Simulation summary

## MnPd2In (space group Fm-3m)
WC results
calculated band gap: 0.00 eV

## orthorhombic Pt2SeS (space group Fmmm), -2.25% strain applied along the [100] axis
PBEsol results
E_strain: 4.021 meV atom⁻¹
tension-positive uniaxial stress: -2.862 GPa

## triclinic Rb2Sb2STe3 (space group P1)
PBEsol results
electron effective mass m*: 0.51 m_0

## monoclinic ZrNbSe4 (space group P2/m)
r2SCAN+D3(BJ) results
V/N: 23.5 Å^3/atom